Task: estimate the r2SCAN+rVV10 shifted to the HSE06 gap result for CsK3ZnBi2 [P63/mmc].
Answer: calculated onset above band gap 0.54 eV, onset of direct absorption at 10 per μm 1.93 eV, direct absorption at 589 nm 16 per μm and efficiency of an ideal solar cell 0.5 μm thick by direct absorption 19.0 %

Task: estimate the r2SCAN+rVV10 shifted to the HSE06 gap result for Rb3U2NpSe6 [C2/m].
Answer: calculated onset above band gap 0.05 eV, onset of direct absorption at 10 per μm 1.43 eV, direct absorption at 589 nm 9.3 per μm and efficiency of an ideal solar cell 0.5 μm thick by direct absorption 31.6 %

Q: What does r2SCAN+rVV10 shifted to the HSE06 gap give for triclinic C₁₂H₁₆Cl₄N₂O₆Pt [P1̄]?
A: The calculated onset above band gap is 0.14 eV, the onset of direct absorption at 10 per μm is 3.02 eV, the direct absorption at 589 nm is 0.00 per μm and the efficiency of an ideal solar cell 0.5 μm thick by direct absorption is 7.1 %.

Task: estimate the r2SCAN shifted to the HSE06 gap result for trigonal Ca₃Cu₂Zn₂P₄ [P3̄m1].
Answer: calculated onset above band gap 1.65 eV, onset of direct absorption at 10 per μm 2.63 eV, direct absorption at 589 nm 0.55 per μm and efficiency of an ideal solar cell 0.5 μm thick by direct absorption 4.1 %

Q: What does r2SCAN+U shifted to the HSE06 gap give for monoclinic CaVO₃ [C2/c]?
A: The calculated onset above band gap is 1.09 eV, the onset of direct absorption at 10 per μm is 2.71 eV, the direct absorption at 589 nm is 0.078 per μm and the efficiency of an ideal solar cell 0.5 μm thick by direct absorption is 8.2 %.

Task: estimate the r2SCAN+rVV10 shifted to the HSE06 gap result for monoclinic Nb₂SiSe₄ [P2₁/c].
Answer: calculated onset above band gap 0.12 eV, onset of direct absorption at 10 per μm 1.42 eV, direct absorption at 589 nm 14 per μm and efficiency of an ideal solar cell 0.5 μm thick by direct absorption 12.4 %

Task: estimate the r2SCAN+rVV10 shifted to the HSE06 gap result for monoclinic K₂U₂PuSe₆ [C2/m].
Answer: calculated onset above band gap 0.08 eV, onset of direct absorption at 10 per μm 0.64 eV, direct absorption at 589 nm 6.5 per μm and efficiency of an ideal solar cell 0.5 μm thick by direct absorption 15.2 %

Q: What does r2SCAN+rVV10 shifted to the HSE06 gap give for Cs3Mg2PuCl9 [P-3m1]?
A: The calculated onset above band gap is 0.20 eV, the onset of direct absorption at 10 per μm is 7.45 eV, the direct absorption at 589 nm is 2.8 per μm and the efficiency of an ideal solar cell 0.5 μm thick by direct absorption is 23.8 %.

Task: estimate the r2SCAN+U shifted to the HSE06 gap result for monoclinic Li₃CoFeO₅ [C2/m].
Answer: calculated onset above band gap 0.10 eV, onset of direct absorption at 10 per μm 2.51 eV, direct absorption at 589 nm 6.7 per μm and efficiency of an ideal solar cell 0.5 μm thick by direct absorption 24.4 %

Q: What does r2SCAN shifted to the HSE06 gap give for trigonal Li₂EuSiO₄ [P3₁21]?
A: The calculated onset above band gap is 0.14 eV, the onset of direct absorption at 10 per μm is 3.56 eV, the direct absorption at 589 nm is 0.00 per μm and the efficiency of an ideal solar cell 0.5 μm thick by direct absorption is 10.8 %.

Q: What does r2SCAN shifted to the HSE06 gap give for YNbCo2Sb2 [Pmn21]?
A: The calculated onset above band gap is 0.17 eV, the onset of direct absorption at 10 per μm is 1.91 eV, the direct absorption at 589 nm is 24 per μm and the efficiency of an ideal solar cell 0.5 μm thick by direct absorption is 27.8 %.

Q: What does r2SCAN+rVV10 shifted to the HSE06 gap give for K3LiPa2Se6 [C2/m]?
A: The calculated onset above band gap is 0.00 eV, the onset of direct absorption at 10 per μm is 4.33 eV, the direct absorption at 589 nm is 0.00 per μm and the efficiency of an ideal solar cell 0.5 μm thick by direct absorption is 10.3 %.

Task: estimate the r2SCAN shifted to the HSE06 gap result for stannite CuZn₂GaSe₄.
Answer: calculated onset above band gap 0.07 eV, onset of direct absorption at 10 per μm 3.03 eV, direct absorption at 589 nm 3.4 per μm and efficiency of an ideal solar cell 0.5 μm thick by direct absorption 24.4 %

Task: estimate the r2SCAN+U shifted to the HSE06 gap result for Ba2LaFe3O8 [P4/mmm].
Answer: calculated onset above band gap 0.89 eV, onset of direct absorption at 10 per μm 3.80 eV, direct absorption at 589 nm 0.00 per μm and efficiency of an ideal solar cell 0.5 μm thick by direct absorption 2.7 %

Q: What does r2SCAN shifted to the HSE06 gap give for RbCuH2 [Fddd]?
A: The calculated onset above band gap is 0.04 eV, the onset of direct absorption at 10 per μm is 3.01 eV, the direct absorption at 589 nm is 0.00 per μm and the efficiency of an ideal solar cell 0.5 μm thick by direct absorption is 11.5 %.

Task: estimate the r2SCAN shifted to the HSE06 gap + SOC result for rhombohedral PbHgBr₂ [R3̄m].
Answer: calculated onset above band gap 0.54 eV, onset of direct absorption at 10 per μm 2.82 eV, direct absorption at 589 nm 0.00 per μm and efficiency of an ideal solar cell 0.5 μm thick by direct absorption 12.9 %

Q: What does r2SCAN+rVV10 shifted to the HSE06 gap give for Tl2Ag2GeTe4 [Fmm2]?
A: The calculated onset above band gap is 0.46 eV, the onset of direct absorption at 10 per μm is 1.68 eV, the direct absorption at 589 nm is 30 per μm and the efficiency of an ideal solar cell 0.5 μm thick by direct absorption is 18.4 %.

Task: estimate the r2SCAN+rVV10 shifted to the HSE06 gap result for monoclinic BiAsSe₃ [P2₁/m].
Answer: calculated onset above band gap 0.45 eV, onset of direct absorption at 10 per μm 1.52 eV, direct absorption at 589 nm 45 per μm and efficiency of an ideal solar cell 0.5 μm thick by direct absorption 17.2 %

Q: What does r2SCAN+rVV10 shifted to the HSE06 gap give for orthorhombic CsCuPuS₃ [Cmcm]?
A: The calculated onset above band gap is 0.48 eV and the onset of direct absorption at 10 per μm is 1.85 eV.

Q: What does r2SCAN shifted to the HSE06 gap give for trigonal Pa(SO₄)₂Br [P3̄m1]?
A: The calculated onset above band gap is 0.06 eV, the onset of direct absorption at 10 per μm is 2.82 eV, the direct absorption at 589 nm is 0.00 per μm and the efficiency of an ideal solar cell 0.5 μm thick by direct absorption is 8.8 %.

Task: estimate the r2SCAN shifted to the HSE06 gap + SOC result for BiScWO6 [P-31c].
Answer: calculated onset above band gap 0.68 eV, onset of direct absorption at 10 per μm 3.45 eV, direct absorption at 589 nm 0.00 per μm and efficiency of an ideal solar cell 0.5 μm thick by direct absorption 4.5 %

Q: What does r2SCAN+rVV10 shifted to the HSE06 gap give for Pb3Sb8S15 [C2/c]?
A: The calculated onset above band gap is 0.15 eV, the onset of direct absorption at 10 per μm is 2.51 eV, the direct absorption at 589 nm is 0.00 per μm and the efficiency of an ideal solar cell 0.5 μm thick by direct absorption is 14.8 %.

Task: estimate the r2SCAN+rVV10 shifted to the HSE06 gap result for RbNaLiAs [R3m].
Answer: calculated onset above band gap 0.07 eV, onset of direct absorption at 10 per μm 2.04 eV, direct absorption at 589 nm 11 per μm and efficiency of an ideal solar cell 0.5 μm thick by direct absorption 12.8 %

Task: estimate the r2SCAN shifted to the HSE06 gap result for monoclinic Ca₂RuP₄ [P2₁/c].
Answer: calculated onset above band gap 0.37 eV, onset of direct absorption at 10 per μm 1.50 eV, direct absorption at 589 nm 24 per μm and efficiency of an ideal solar cell 0.5 μm thick by direct absorption 19.2 %